Calculated properties

According to r2SCAN, an O vacancy with added 2 F near the interface of SiO2 on the polar faces of 4H-SiC (3.1 Å into the amorphous SiO₂ from interface 1, the Si face (0001) of 4H-SiC against SiO₂) (remark: one site in one model; shallow levels aren't counted; its depth differs with its charge) has a stable charge across the gap of 4H-SiC of 0.00 e.